Computed values

When Fe5 Ir3 (221) (Cmmm, #65) is calculated with r²SCAN+rVV10, the work function Φ is 5.04 eV.

When Hf4 Mg1 N5 (001) (I4/m, #87) is calculated with r2SCAN meta-GGA, the work function Φ is 1.84 eV.

We ran GGA-PBEsol on the (10-13) surface of CaAuP (P63/mmc) and found that its work function Φ is 2.84 eV.

When Ag6 Zn7 (01-18) (R-3m, #166) is calculated with r2SCAN meta-GGA, the work function Φ is 4.32 eV.

We ran r²SCAN+rVV10 on Ca1 P4 Th3 (201) (Cmmm, #65) and found that its work function Φ is 2.97 eV.

When Mn1 Mo1 Nb4 (102) (P4/mmm, #123) (no spin) is calculated with r2SCAN meta-GGA, the work function Φ is 4.35 eV.

We ran r2SCAN meta-GGA on N9 Sc1 Ti9 (103) (P-1, #2) and found that its work function Φ is 2.75 eV.

We ran GGA-PBEsol on B6 Na1 (100) (Pm-3m, #221) and found that its work function Φ is 2.79 eV.

We ran GGA-PBEsol on Co1 La4 Sn1 (010) (C2/m, #12) (no spin) and found that its work function Φ is 2.96 eV.

We ran GGA-PBEsol on Sc4 Zn1 (103) (I4/mmm, #139) and found that its work function Φ is 3.61 eV.

When the (110) surface of HfAu (P4/mmm) is calculated with r2SCAN meta-GGA, the work function Φ is 4.05 eV.

When Lu1 Ni4 P2 (211) (P4<sub>2</sub>/mnm, #136) (no spin) is calculated with r2SCAN meta-GGA, the work function Φ is 4.34 eV.

We ran r2SCAN meta-GGA on the (310) surface of Y5BSe4 (I4/m) and found that its work function Φ is 2.74 eV.

We ran r2SCAN meta-GGA on S1 Sb1 Sc2 (10-11) (P6<sub>3</sub>/mmc, #194) and found that its work function Φ is 4.19 eV.

We ran r2SCAN meta-GGA on Co1 P1 V1 (013) (Pnma, #62) and found that its work function Φ is 4.26 eV.

We ran r2SCAN meta-GGA on Co2 Hf1 Si2 (103) (I4/mmm, #139) (no spin) and found that its work function Φ is 4.55 eV.

When the (111) surface of Ca5Cu2 (C2/c) is calculated with r2SCAN meta-GGA, the work function Φ is 2.70 eV.

We ran r2SCAN meta-GGA on Ag1 S2 V1 (10-12) (P6<sub>3</sub>/mmc, #194) and found that its work function Φ is 4.99 eV.

When the (10-11) surface of Sr2Rh2Cu15 (R-3m) is calculated with r2SCAN meta-GGA, the work function Φ is 3.29 eV.

When N1 O1 Zr6 (11-22) (P-31c, #163) is calculated with r2SCAN meta-GGA, the work function Φ is 3.69 eV.

We ran r2SCAN meta-GGA on L12 Zr<sub>3</sub>In (111) and found that its work function Φ is 4.11 eV.

We ran r²SCAN+rVV10 on In4 La1 Ni1 (112) (Cmcm, #63) (no spin) and found that its work function Φ is 4.03 eV.

We ran r2SCAN meta-GGA on Fe13 Si2 (110) (P-1, #2) and found that its work function Φ is 4.35 eV.

When Ca1 Cd1 Pt1 (100) (Pnma, #62) is calculated with r2SCAN meta-GGA, the work function Φ is 2.81 eV.

When La2 Si4 Zr3 (100) (P2<sub>1</sub>/c, #14) is calculated with r2SCAN meta-GGA, the work function Φ is 3.86 eV.

We ran r2SCAN meta-GGA on Mo4 Ru1 (11-23) (R-3m, #166) and found that its work function Φ is 4.12 eV.

When Ru3 W1 (20-21) (P6<sub>3</sub>/mmc, #194) is calculated with r²SCAN+rVV10, the work function Φ is 4.93 eV.

We ran r2SCAN meta-GGA on the (110) surface of VFe2AlB4 (Pmmm) and found that its work function Φ is 4.75 eV.

We ran r2SCAN meta-GGA on Al1 Fe3 Zr2 (10-12) (P6<sub>3</sub>/mmc, #194) and found that its work function Φ is 3.62 eV.

We ran r2SCAN meta-GGA on Hf2 In1 N1 (10-11) (P6<sub>3</sub>/mmc, #194) and found that its work function Φ is 3.87 eV.

We ran r2SCAN meta-GGA on B1 Ni1 Rh1 (013) (Pnma, #62) (no spin) and found that its work function Φ is 4.95 eV.

When the (221) surface of NiCu3 (Pm-3m) (no spin) is calculated with r2SCAN meta-GGA, the work function Φ is 4.64 eV.